At the DD-PBE0 level, ZnHg₂Be₂S₅ (I4̄m2) (-3.6% [110] uniaxial strain) shows a calculated band gap of 2.0 eV.
At the vdW-DF-C09 level, AlLuO₃ (P2₁/m) (keeping the ScAlO₃ lattice) shows a calculated band gap of 4.5 eV.
At the r²SCAN level, CoGe₂ (Cmce) (under biaxial strain of +1.5% in the (001) plane) shows a lattice constant a of 10.95 Å, a lattice constant b of 5.687 Å, a lattice constant c of 5.550 Å, a density of 7.846 g/cm³, a mean distance to the nearest neighbour of 2.459 Å and a shortest distance from Ge to its first shell of neighbours of 2.459 Å. As measured, unstrained CoGe2 (face-centered orthorhombic) has a density of 7.5 g/cm³.
According to PBEsol, Y₃LaO₆ (Cm) has a static dielectric constant of 22.
At the HSE06 level, ZnO (under biaxial strain of +1.2% in the (101̄0) plane) shows a lowest optical phonon at the zone centre (negative if imaginary) of 98.30 cm⁻¹.
At the PBEsol level, ZnH₂CdO₂Cl₂ (P3m1) shows an elastic constant C13 of 21.14 GPa, an elastic constant C33 of 43.83 GPa, an elastic constant C44 of 4.54 GPa, a Poisson's ratio (Hill average) of 0.375, a longitudinal speed of sound in a polycrystal of 3.629 km/s and a transverse speed of sound in a polycrystal of 1.623 km/s.
According to PET-OMat-S (machine-learned potential), 9R perovskite BaSiO₃ (under biaxial strain of +1.2% in the (112̄0) plane) has a volume of 12 Å³ per atom.
At the r²SCAN level, Al₄Co₄TiTa (Cmmm) shows a calculated band gap of 0.0 eV.